Task: estimate the r2SCAN+U result for CuMnP2O7 in C2.
Answer: electron density-of-states effective mass 12 m0, conduction band effective density of states Nc at 300 K 1e+21 cm⁻³, energy difference from the first conduction band to the next with the same spin 3.81 eV, hole effective mass 9.5 m0, density-of-states mass md* for holes 10 m0 and NV (300 K) 8e+20 cm⁻³

Q: What does r2SCAN+rVV10 give for Rb2LiBaBr5 in Cmc21?
A: The electron density-of-states effective mass is 1.5 m0, the conduction band effective density of states Nc at 300 K is 4.4e+19 cm⁻³, the gap to the next-higher conduction band is 0.15 eV, the hole effective mass is 10 m0, the density-of-states mass md* for holes is 8.6 m0 and the NV (300 K) is 6.3e+20 cm⁻³.